abstraction reaction WF<sub>5</sub> + H → WF<sub>4</sub> + HF in the gas phase; transition-state theory with Eckart tunneling on PW6B95-D3(BJ)//ωB97X-D3(BJ) (remark: not checked against measurements; spin-contaminated; strong spin-orbit coupling is left out); log10 of the rate constant in cm³ molecule⁻¹ s⁻¹ (100 °C, high-pressure limit): -18.0; log10 of the rate constant in cm³ molecule⁻¹ s⁻¹ (200 °C, high-pressure limit): -16.9; log10 of the rate constant in cm³ molecule⁻¹ s⁻¹ (300 °C, high-pressure limit): -16.0; log10 of the rate constant in cm³ molecule⁻¹ s⁻¹ (400 °C, high-pressure limit): -15.4
Al(CH<sub>3</sub>)<sub>2</sub>Cl + SiH<sub>3</sub>N(CH<sub>3</sub>)<sub>2</sub> → Al(N(CH<sub>3</sub>)<sub>2</sub>)(CH<sub>3</sub>)Cl + SiH<sub>3</sub>CH<sub>3</sub> (ligand exchange, gas phase); transition-state theory with Eckart tunneling on PW6B95-D3(BJ)//ωB97X-D3(BJ) (remark: not checked against measurements; overstated, as the saddle lies below the reactants); log10 of the rate constant in cm³ molecule⁻¹ s⁻¹ (100 °C, high-pressure limit): -17.6; log10 of the rate constant in cm³ molecule⁻¹ s⁻¹ (200 °C, high-pressure limit): -17.4; log10 of the rate constant in cm³ molecule⁻¹ s⁻¹ (300 °C, high-pressure limit): -17.2; log10 of the rate constant in cm³ molecule⁻¹ s⁻¹ (400 °C, high-pressure limit): -17.1
the gas-phase silylation HfCl4 + SiH4 → Hf(SiH3)Cl3 + HCl; transition-state theory with Eckart tunneling on ωB97M-V//ωB97X-D3(BJ) (remark: not checked against measurements); log10 of the rate constant in cm³ molecule⁻¹ s⁻¹ (100 °C, high-pressure limit): -41.2; log10 of the rate constant in cm³ molecule⁻¹ s⁻¹ (200 °C, high-pressure limit): -35.0; log10 of the rate constant in cm³ molecule⁻¹ s⁻¹ (300 °C, high-pressure limit): -31.0; log10 of the rate constant in cm³ molecule⁻¹ s⁻¹ (400 °C, high-pressure limit): -28.1
gas-phase proton-transfer reaction Pt(CH<sub>3</sub>)<sub>2</sub>(CO)<sub>2</sub> + HCl → Pt(CH<sub>3</sub>)Cl(CO)<sub>2</sub> + CH<sub>4</sub>; transition-state theory with Eckart tunneling on ωB97M-V//ωB97X-D3(BJ) (remark: this method missed its lab check on rates); log10 of the rate constant in cm³ molecule⁻¹ s⁻¹ (100 °C, high-pressure limit): -25.6; log10 of the rate constant in cm³ molecule⁻¹ s⁻¹ (200 °C, high-pressure limit): -23.0; log10 of the rate constant in cm³ molecule⁻¹ s⁻¹ (300 °C, high-pressure limit): -21.3; log10 of the rate constant in cm³ molecule⁻¹ s⁻¹ (400 °C, high-pressure limit): -20.0